Computed values

| crystal | symmetry | theory | computed bandgap energy [eV] |
|---|---|---|---|
| Cu6Zn6In | Immm | DFT-r2SCAN | 0.00 |